V_O near the SiO₂/Si₀.₇₅Ge₀.₂₅(001) interface, Si₀.₇₅Ge₀.₂₅ strained to Si, 5.7 Å into the amorphous SiO2 from interface 1, total charge 0, reaction: Si-Si + a free H atom → Si• + H-Si, or a bridge of H by LC-ωPBE (remark: one path at one site in one model; may include a change elsewhere in the stack; not checked against measurements) -> initial-state energy relative to the neutral site and a free H atom 0.03 eV, energy of the transition state relative to the neutral site alone and a free H atom 0.08 eV, energy of the final state relative to the neutral site alone and an isolated H atom -2.18 eV